DFT results

crystal	case	method	remark	result
gas-phase reaction Cd(NEt2)2 → Cd(NHEt)(NEt2) + C2H4	-	transition-state theory on PBE0-D3(BJ)	not checked against measurements; a lower saddle may have been missed	log10 of the high-pressure rate constant in s⁻¹ (200 °C) -13.6; log10 of the high-pressure rate constant in s⁻¹ (300 °C) -8.8; log10 of the high-pressure rate constant in s⁻¹ (400 °C) -5.5
dried amorphous SiO2, with strained, exposed Si and 1.4 free OH per nm²	reaction O-H* + Ru(tmm)(CO)3 → O-Ru(CO)3(tmm·H)* (Ru(tmm)(CO)3 = tricarbonyl(trimethylenemethane)ruthenium), 1.45 nm² cell	optB88-vdW//r²SCAN+rVV10	not checked against measurements; one patch of a glass that a learned potential made; the slab has a lower form	reaction energy (from the separated reactants to the adsorbed products) -1.06 eV
gas-phase reaction SiF2I2 → SiF2I + I	-	ωB97M(2)//PBE0-D3(BJ)	-	reaction enthalpy at 298 K 311.3 kJ/mol
interstitial H in amorphous In-Ga-Zn oxide (In:Ga:Zn = 3:1:2)	mean over 3 sites with 2 In around the site	DFT-HSE06	a learned potential made the glass; probably too shallow; leaves out levels buried in the valence band	filled Kohn-Sham level of H relative to the conduction band minimum (charge -1) -1.94 eV